At the vdW-DF3-opt2 level, the (110) surface of Ta3NbC [C2/m] (12.5 Å film) (remark: doubtful: it includes the strain energy of another functional's geometry) shows a surface formation energy of 3.37 J m⁻².